* cubic RhMnTiGe (#216), (110) surface plane, 8.4 Å thick: PBEsol+SOC surface energy γ 2.16 J/m2